First-principles data

| Formula | System | Method | Remark | Relative cation–anion displacement at the centre of the film (positive for cations shifted towards the positive surface) [angstrom] |
|---|---|---|---|---|
| freestanding Hf0.5Zr0.5O2 membrane with (100) faces and 6 cation layers, derived from the polar oIII polymorph (Pca2_1) | c is the polar axis, Hf and Zr on alternating planes, both surfaces with 1 group(s) of 2 N in place of 3 O in every 26 Å² cell | r2SCAN+rVV10 | not checked against measurements | 0.007 |